Calculated properties

A N_C center in 4H-SiC (4H polytype, hexagonal (h) C site, charge +1, no free-carrier scattering, averaged over directions) was studied in r2SCAN + T-matrix and Boltzmann transport (remark: this method missed its lab check on dopants that give free carriers; the defect's scattering is probably a little low), where its threshold defect concentration (lowering the lattice thermal conductivity at 300 K by 10%) equals 3.2e+20 cm⁻³.

Within PBEsol (partly with r2SCAN force constants) + T-matrix and Boltzmann transport, a Sc_C center in cubic C (Fd3̄m) (charge -1, no free-carrier scattering) (remark: the same calculation in r2SCAN missed its lab check on dopants that give free carriers; may not be converged in the phonon mesh; from a small supercell, whose images affect the defect strongly) is found to have a threshold defect concentration (lowering the lattice thermal conductivity at 300 K by 10%) of 1.5e+18 cm⁻³ and a threshold defect concentration (lowering the lattice thermal conductivity at 300 K by 50%) of 1.8e+19 cm⁻³.

Within PBEsol (partly with r2SCAN force constants) + T-matrix and Boltzmann transport, As on O's site in α-Al2O3 (R-3c) (charge +5, As relaxed off the site, like an interstitial beside a vacancy, no free-carrier scattering, averaged over directions) (remark: the same calculation in r2SCAN missed its lab check on dopants that give free carriers; the defect's scattering is probably a little low; rough, as an atom is too loosely held to be harmonic) is found to have a threshold defect concentration (lowering the lattice thermal conductivity at 300 K by 10%) of 7.9e+18 cm⁻³ and a threshold defect concentration (lowering the lattice thermal conductivity at 300 K by 50%) of 1.1e+20 cm⁻³.

A Fᵢ center in B1 MgO (charge -1, no free-carrier scattering) was studied in PBEsol (partly with r2SCAN force constants) + T-matrix and Boltzmann transport (remark: the same calculation in r2SCAN missed its lab check on dopants that give free carriers; the defect's scattering is probably a little low; may not be converged in the phonon mesh), where its threshold defect concentration (lowering the lattice thermal conductivity at 300 K by 10%) equals 1.5e+19 cm⁻³ and its threshold defect concentration (lowering the lattice thermal conductivity at 300 K by 50%) equals 2.4e+20 cm⁻³.

Within PBEsol (partly with r2SCAN force constants) + T-matrix and Boltzmann transport, interstitial Li in β-Si3N4 (P63/m) (charge +1, no free-carrier scattering, averaged over directions) (remark: the same calculation in r2SCAN missed its lab check on dopants that give free carriers; the defect's scattering is probably a little low; this method makes the pure crystal's conductivity far too high; a defect's relative effect may be much too large; rough, as an atom is too loosely held to be harmonic) is found to have a threshold defect concentration (lowering the lattice thermal conductivity at 300 K by 10%) of 6.3e+19 cm⁻³.

A Fe_Al center in wurtzite AlN (charge +1, 4 unpaired electrons, no free-carrier scattering, averaged over directions) was studied in PBEsol (partly with r2SCAN force constants) + T-matrix and Boltzmann transport (remark: the same calculation in r2SCAN missed its lab check on dopants that give free carriers; the defect's scattering is probably a little low; leaves out scattering by the defect's spin or reorientation; the force constants are rough; sensitive to a small gap between the defect's levels), where its threshold defect concentration (lowering the lattice thermal conductivity at 300 K by 10%) equals 4e+18 cm⁻³ and its threshold defect concentration (lowering the lattice thermal conductivity at 300 K by 50%) equals 5.6e+19 cm⁻³.

Within r2SCAN + T-matrix and Boltzmann transport, a Fe_Ge center in zincblende GeSi (ordered model, neutral) (remark: this method missed its lab check; the real, disordered material conducts heat much less well) is found to have a threshold defect concentration (lowering the lattice thermal conductivity at 300 K by 10%) of 1.9e+19 cm⁻³ and a threshold defect concentration (lowering the lattice thermal conductivity at 300 K by 50%) of 2.3e+20 cm⁻³.

Zr on Ga's site in ZnInGaO4 (R3m) (ordered model, charge +1, no free-carrier scattering, averaged over directions) was studied in PBEsol (partly with r2SCAN force constants) + T-matrix and Boltzmann transport (remark: the same calculation in r2SCAN missed its lab check on dopants that give free carriers; the defect's scattering is probably a little low; the real, disordered material conducts heat much less well), where its threshold defect concentration (lowering the lattice thermal conductivity at 300 K by 10%) equals 2.3e+20 cm⁻³.

Nb on Ga's site in zinc-blende GaAs (F-43m) (neutral, 2 unpaired electrons) was studied in r2SCAN + T-matrix and Boltzmann transport (remark: this method missed its lab check; leaves out scattering by the defect's spin or reorientation), where its threshold defect concentration (lowering the lattice thermal conductivity at 300 K by 10%) equals 2.6e+19 cm⁻³ and its threshold defect concentration (lowering the lattice thermal conductivity at 300 K by 50%) equals 4.1e+20 cm⁻³.